Calculated properties

Within HSE06 hybrid DFT, hexagonal trisodium antimonide (P6_3/mmc) is found to have a computed bandgap energy of 1.03 eV. Experiment gives it a band gap of 1.1 eV (hexagonal, Na3As type, n-type).

Within DFT (PBEsol), calcium dicarbide-III (C2/m) is found to have a computed bandgap energy of 2.05 eV.

Within DFT (PBEsol), the lanthanum lutetium aluminum oxide La2LuAl3O9 (Cmmm) (under an applied pressure of 7.5 GPa) is found to have a computed bandgap energy of 3.25 eV.

the Fe-Pt-Ni compound FePtNi2 (F-43m) was studied in DFT (PBEsol) (remark: doubtful), where its computed bandgap energy equals 0.00 eV.